Computed values

compound & space group & case & functional & remark & result \\
\hline
Sr₂AgAuO₄ & C2/m, No. 12 & - & r2SCAN with spin–orbit coupling & - & intrinsic conductivity per unit relaxation time (σ/τ) at T = 900 K 0.00049 ×10¹⁸ per Ω m s \\
inverse perovskite Rb₃AuO & - & CB electrons & r2SCAN with spin–orbit coupling & The undoped crystal's own electrons and holes change the coefficient by 10 μV/K or more up to 10¹⁸ per cm³ at 300 K, up to 10²⁰ at 600 K and up to 10²⁰ at 900 K, and the second set's often at heavier doping and lower temperature too. Those values hang on the gap, and on giving electrons and holes the same relaxation time. r2SCAN usually makes a gap too narrow. HSE06 gives these bands a gap of 0.94 eV & Seebeck coefficient at 900 K and a carrier concentration of 1e+18 cm⁻³ -75 uV/K; Seebeck coefficient at 900 K and a carrier concentration of 1e+19 cm⁻³ -81 uV/K; Seebeck coefficient at 900 K and a carrier concentration of 1e+20 cm⁻³ -123 uV/K; Seebeck coefficient at 900 K and a carrier concentration of 1e+21 cm⁻³ -88 uV/K \\
LaMoO₄Br & Pc, No. 7 & - & DFT (r2SCAN) & signs depend on the cell's orientation & piezoelectric coefficient e31 -0.22 C/m²; piezoelectric coefficient e32 -0.01 C/m²; piezoelectric coefficient e33 1.29 C/m²; piezoelectric coefficient e35 0.00 C/m² \\
MgAl2O4 spinel & Fd-3m & holes & HSE06 with spin–orbit coupling & - & Seebeck coefficient at 600 K and a carrier concentration of 1e+18 cm⁻³ 868 uV/K; Seebeck coefficient at 600 K and a carrier concentration of 1e+19 cm⁻³ 670 uV/K; Seebeck coefficient at 600 K and a carrier concentration of 1e+20 cm⁻³ 471 uV/K; Seebeck coefficient at 600 K and a carrier concentration of 1e+21 cm⁻³ 273 uV/K \\